the gas-phase reaction HfCl3I → HfCl3 + I by PBE0-D3(BJ) => Hf-I distance to the leaving ligand in the reactant 2.671 Å, total Wiberg-Mayer bond order to the leaving ligand 1.16, relaxed force constant of the bond that breaks 180 N/m, Bader charge on the leaving ligand in the reactant -0.52 e, electronic dissociation energy to unrelaxed fragments 409 kJ/mol
the gas-phase reaction HfI3 → HfI2 + I by PBE0-D3(BJ) => Hf-I distance to the leaving ligand in the reactant 2.666 Å, total Wiberg-Mayer bond order to the leaving ligand 1.15, relaxed force constant of the bond that breaks 173 N/m, Bader charge on the leaving ligand in the reactant -0.56 e, electronic dissociation energy to unrelaxed fragments 416 kJ/mol